Q: What does DFT (r2SCAN) give for BaSr2Sn3O9 (P4/mmm)?
A: The mean atomic volume is 13.7 Å3/atom.